## tetragonal SrBeI₄ [#88]
HSE06 results
theoretical minimum vertical gap between the valence and conduction bands: 4.31 eV
theoretical band-gap energy (incl. SOC): 3.85 eV

## half-Heusler TiNiSb (110), spin-paired calculation
LDA results
workfunction: 4.60 eV